Simulation summary

With r²SCAN+SOC, we obtain for a neutral vacancy on the Pt sublattice (site 1 of 2) in hexagonal Pt₂Ca (P6₃/mmc) (simulation box of 36 atoms) a N(E) within ~0.4 eV of EF of 0.511 states/eV per atom.
Calculations on Ni replacing Pt in cubic ZnCuPtTa (F4̄3m) (site fraction 1/8) with r2SCAN yield a N(E) within ~0.4 eV of EF of 0.374 states/eV per atom.
With r²SCAN+SOC, we obtain for rhombohedral Cu₃CaS₃ (R3̄) a N(E) within ~0.4 eV of EF of 0.633 states/eV per atom.
Calculations on As substituting for Ta in 2H-TaSe2 (P63/mmc) (1 in 8) with rVV10 yield a N(E) within ~0.4 eV of EF of 0.598 states/eV per atom.
Calculations on tetragonal Mo₅VNb₂ (I4/mmm) with WC yield a N(E) within ~0.4 eV of EF of 0.625 states/eV per atom.
With HSE06, we obtain for La substituting for Sr in Sr2PdCuAs2 (P-6m2) (1 in 8) (remark: doubtful) a N(E) within ~0.4 eV of EF of 0.129 states/eV per atom.
Calculations on a neutral Pd-on-Ag antisite defect in monoclinic Ag₂PdPt₅ (C2/m) (simulation box of 32 atoms) with r2SCAN yield a N(E) within ~0.4 eV of EF of 1.172 states/eV per atom.
Calculations on Al replacing In (site 2 of 2) in monoclinic SnIn₂Ni₆Sb (P2) (site fraction 1/6) with HSE06 yield a N(E) within ~0.4 eV of EF of 0.385 states/eV per atom.
With LAK, we obtain for fluorite-type Al₂Pt (Fm3̄m) a N(E) within ~0.4 eV of EF of 0.378 states/eV per atom.
With r2SCAN, we obtain for CrFe4Rh (F-43m) a N(E) within ~0.4 eV of EF of 0.935 states/eV per atom, a spin polarization P close to the Fermi level of 40.81 % and a highest spin moment of any atom of 3.208 μB.
With HSE06, we obtain for Cu replacing Pd (site 1 of 7) in orthorhombic ZnPd₁₄As (Amm2) (site fraction 1/28) a N(E) within ~0.4 eV of EF of 0.667 states/eV per atom.
Calculations on Co substituting for Cr in Sc2CrC2 (C2/m) (1 in 6) with r²SCAN-L yield a N(E) within ~0.4 eV of EF of 0.600 states/eV per atom.